ZrTe (P4/nmm), (001) surface; r²SCAN; work function: 3.66 eV
Ga₃RbO₅ (Pna2₁, No. 33), interstitial H; the study of a defect (r2SCAN, against HSE06's band edges); defect's formation energy in mid-gap, under the growth that favours it: -0.50 eV
Ga₃Ni₃Ge (R3̄m, No. 166); r²SCAN; net moment: 0.00 μB per atom
HfLaN₂ (R3̄m, No. 166), O at infinite dilution; r²SCAN; heat of solution of O on N's site: -6.29 eV; heat of solution of O on N's site at saturation: 0.23 eV; change of volume by one atom of O on N's site: -2.8 Å³
Sn₇HfMg₈Ag₈K₈O₃₂ (P1, No. 1), (100) face; r2SCAN+rVV10; surface energy: 1.00 J/m²
MoNaCsO₄ (F4̄3m, No. 216), (100) face; r2SCAN+rVV10; surface energy: 0.21 J/m²
CoWP (Pnma, No. 62), slab: large; RPBE (remark: +1.09 eV on another face); adsorption energy of C by RPBE: 2.27 eV
Au₂BaO₂ (I4₁/amd, No. 141); r²SCAN; energy of formation: -1.27 eV per atom
VLiK₂Se₄ (Fddd, No. 70); r2SCAN+rVV10; density: 3.36 g/cm³; energy above competing phases: -8 meV/atom; cohesive energy: 3.62 eV/atom
CuPd₂Hf (I4/mmm, No. 139), neutral Pd monovacancy; r2SCAN with the RPA's correction; energy of a vacancy of Pd with the RPA's correction: 2.78 eV
LaPd5In2 (I4/mmm); r²SCAN; energy of formation: -0.68 eV per atom
Ba2Sr4Hf3O10S2 (Cmce); G0W0 from r2SCAN, before the exciton; calculated band gap by G0W0, before the exciton: 4.94 eV
Ga₃In₅Cd₃HgS₁₆ (R3m, No. 160); DD-r2SCANH with spin-orbit coupling; calculated band gap: 2.27 eV
SnPdRhHf₂As (R3m, No. 160); r²SCAN; energy of formation: -0.89 eV per atom
Bi₈Co₇Zr₈ (Pm, No. 6); r²SCAN; energy of formation: -0.39 eV per atom
Hg₂Ir₃Sc₄ (R3̄m, No. 166), (0001) face; r²SCAN (remark: on (0001), nearest to Hg and Ir); energy of H2's fragments side by side in r2SCAN: -0.58 eV
Pt2Hf7N6 (P-3m1); r²SCAN; shear modulus: 112 GPa; Young's modulus: 291 GPa
Ba4Ge3O10 (C2/c); r²SCAN; energy of formation: -2.55 eV per atom
Al₂Ni₃GeSe₄ (P6₃/mmc, No. 194); r2SCAN+rVV10; largest atomic moment: 0.62 μB; magnetisation: 0.00 T; size of the spin polarisation at Fermi level: 0.00 %; lead of parallel spins over the best other order: -28 meV per magnetic atom
PtW₄Ta₄C₄N₃ (P6̄m2, No. 187); PBEsol; density: 16.19 g/cm³; energy above competing phases: 67 meV/atom; states at Fermi level: 0.31 per eV per atom
Be₃LiNaO₄ (I4₁/a, No. 88); a fit to the RPA's screening (on r2SCAN's bands); inverse range of the screening: 1.43 Å⁻¹
RhScGe (Pnma, No. 62); r²SCAN; shear modulus: 66 GPa; Young's modulus: 173 GPa
Li24MgZn7P4 (P3m1); r²SCAN; bulk modulus: 40 GPa
AlZnLa₃SeS₆ (P6₃, No. 173); r2SCAN+rVV10; energy of formation: -1.93 eV per atom
Mg3MoO6 (R3); r²SCAN; shear modulus: 79 GPa; Young's modulus: 202 GPa
HgAg₂SiS₄ (I4̄, No. 82); r2SCAN+rVV10; density: 5.38 g/cm³; energy above competing phases: -2 meV/atom; cohesive energy: 3.42 eV/atom
AlBeCdAgS₄ (I4̄, No. 82), Pd at the Ag position; the study of a defect in DD-RSH-CAM (with r2SCAN+rVV10's lattice and size correction); defect's donor level by DD-RSH-CAM, below the conduction-band bottom: 3.08 eV; defect's acceptor level by DD-RSH-CAM, above the valence-band top: 2.93 eV; defect's deepest level by DD-RSH-CAM, from the nearer band edge: 0.87 eV
Ta₂ZrO₇ (Pnna, No. 52), interstitial H; derived from HSE06, and from the study of a defect (r2SCAN, against HSE06's band edges); formation energy of H⁺ at hydrogen's donor level: 1.61 eV
CuAlSiSe4 (I-4); HSE06; calculated band gap: 3.09 eV
Mg₂CaTe₃ (P6₃/mmc, No. 194), carriers: holes; HSE06; hole mass in HSE06, in the lightest direction: 0.24 mₑ; hole mass in HSE06, in the heaviest direction: 1.04 mₑ; assured density-of-states mass of the holes in HSE06: 0.53 mₑ; complexity factor of the holes in HSE06: 1.1; assured complexity factor of the holes in HSE06: 1.1; least vertical distance from the holes' band to the next, near its edge, in HSE06: 0.04 eV
Ac2ScGaO6 (P21/c); r²SCAN; net moment: 0.00 μB per atom
GaMgY₄Si₂ (I4/mcm, No. 140); r²SCAN; energy of formation: -0.70 eV per atom